| Formula | Case | Method | Remark | Net Ru growth per cycle (300 °C) [atoms/nm²] | Net Ru growth per cycle (400 °C) [atoms/nm²] |
|---|---|---|---|---|---|
| thermal ALD of Ru on Ru(0001) from Ru(CH2CHCH2)2(cod), then (CH3)3CNH2 | doses: 10 Pa for 2 s then 100 Pa for 10 s, with 5 s purges, cod: 1,5-cyclooctadiene | a mean-field microkinetic model on RPBE//rev-vdW-DF2 (worse than guessing on published processes) | this model missed its lab check; the model has no sink for the precursor's carbon, so any that stays limits growth; no growth of Ru, with solid C favoured; that may be false, as this functional puts deposition too far uphill | 0.00 | 0.00 |